* cubic SiC (F4̄3m, no. 216), sulfur on the carbon sublattice at the C-core Lomer dislocation, Burgers vector 1/2⟨110⟩, line along ⟨110⟩, glide plane (001), core structure: 5/7 ring, one defect per 12.3 Å of line: r²SCAN (remark: the crystal between the cell's cores is strongly sheared) nearest-neighbor distance of S at the dislocation core, charge state +2 2.22 Å, Löwdin atomic charge of S at the dislocation core (defect charge state +2) -0.04 e, distance r from the core center, most stable site, charge state +2 2.7 Å, percentage excess in Voronoi volume, in the pristine core, at its preferred site in charge state +2 12.5 %
* cubic InP (F4̄3m, no. 216), sulfur on the phosphorus sublattice at the P-core Lomer dislocation, Burgers vector 1/2⟨110⟩, line along ⟨110⟩, glide plane (001), core structure: 5/7 ring, one defect per 16.7 Å of line: r²SCAN (remark: the crystal between the cell's cores is strongly sheared) nearest-neighbor distance of S at the dislocation core, charge state +1 2.53 Å, Löwdin atomic charge of S at the dislocation core (defect charge state +1) -0.25 e, distance r from the core center, most stable site, charge state +1 3.4 Å, percentage excess in Voronoi volume, in the pristine core, at its preferred site in charge state +1 -10.0 %